DFT results

Q: What does DFT-r2SCAN give for Sr3Cu2In3 [C2/m]?
A: The reflectivity (450 nm) is 55 %, the reflectivity (550 nm) is 61 %, the reflectivity (633 nm) is 60 % and the reflectivity (650 nm) is 61 %.

Q: What does DFT-r2SCAN give for Sc3Sn [No. 221]?
A: The magnitude of the spin contribution to the scandium magnetic moment in the presence of SOC is 0.65 μB and the total spin moment (SOC included) is 2.65 μB per formula unit.